First-principles data

| compound | case | theory | remark | result |
|---|---|---|---|---|
| thermal ALD of Ru on Ru(0001) from Ru(C6H6)(tmm), then O2 | doses: 10 Pa for 2 s then 100 Pa for 10 s, with 5 s purges, tmm: trimethylenemethane | a mean-field microkinetic model on rev-vdW-DF2 (worse than guessing on published processes) | this model missed its lab check; the model has no sink for the precursor's carbon, so any that stays limits growth; self-limited growth | net Ru loading per cycle at T = 300 °C 4.5 atoms/nm²; net Ru loading per cycle at T = 400 °C 4.4 atoms/nm² |
| thermal ALD of RuSi on Ru/Si-terminated CsCl-type RuSi(110) from RuCp2, then Si2H6 | doses: 10 Pa for 2 s then 100 Pa for 10 s, with 5 s purges | a mean-field microkinetic model on r2SCAN+rVV10//rev-vdW-DF2 (worse than guessing on published processes) | this model missed its lab check; growth from the precursor alone may be false; the model has no sink for the precursor's carbon, so any that stays limits growth; no growth of RuSi, with solid C favoured; that may be false, as this functional puts deposition too far uphill | net Ru loading per cycle at T = 400 °C 0.063 atoms/nm²; net Si loading per cycle at T = 400 °C 0.094 atoms/nm² |